CHCHCHCHCHCH* + O* → CHCHCHCCHCH* + OH* on Rh(100)
functional: harmonic transition-state theory on rev-vdW-DF2
remark: this method missed its lab check on barriers
log10 of the forward rate constant in site⁻¹ s⁻¹ at 200 °C and unit coverages: -2.7
log10 of the forward rate constant in site⁻¹ s⁻¹ at 300 °C and unit coverages: -0.1
log10 of the forward rate constant in site⁻¹ s⁻¹ at 400 °C and unit coverages: 1.8
log10 kb (s⁻¹ per site, unit coverages) at 300 °C: -0.6

reaction CH3OH* → CH3* + OH* on Ru(10-15) precovered with 1.2 dmpd per nm², 1.69 nm² cell, dmpd: 2,4-dimethylpentadienyl
functional: harmonic transition-state theory on r2SCAN+rVV10//rev-vdW-DF2
remark: the same calculation in rev-vdW-DF2 missed its lab check on clean surfaces' barriers
log10 kf(200 °C) in s⁻¹: -1.6
log10 kf(300 °C) in s⁻¹: 1.1
log10 kf(400 °C) in s⁻¹: 3.0
log10 kb (s⁻¹ per site, unit coverages) at 300 °C: -10.8
base-10 logarithm of the reaction probability per incident gas molecule at 300 °C, if not blocked by the layer: -5.8

the reaction Ir(CH2CHCH2)* → Ir(CH2CCH2)* + H* on Ir(111) precovered with 5.8 N per nm², 1.03 nm² cell
functional: harmonic transition-state theory on r2SCAN+rVV10//rev-vdW-DF2
remark: the same calculation in rev-vdW-DF2 missed its lab check on clean surfaces' barriers; the barrier may be too low, as DFT didn't follow the whole path; DFT didn't follow the whole path
log10 kf(200 °C) in s⁻¹: -2.6
log10 kf(300 °C) in s⁻¹: 0.3
log10 kf(400 °C) in s⁻¹: 2.4
log10 kb (s⁻¹ per site, unit coverages) at 300 °C: 8.6

elementary step SiH₄* → SiH₃* + H* on Mo(110) precovered with 2.3 cyclopentadienyl groups per nm², periodic surface cell of 1.75 square nanometres
functional: harmonic transition-state theory on r2SCAN+rVV10//rev-vdW-DF2
remark: the same calculation in rev-vdW-DF2 missed its lab check on clean surfaces' barriers; an adsorbed state may be short-lived; it may split as it lands
log10 kf(200 °C) in s⁻¹: 12.8
log10 kf(300 °C) in s⁻¹: 12.9
log10 kf(400 °C) in s⁻¹: 12.9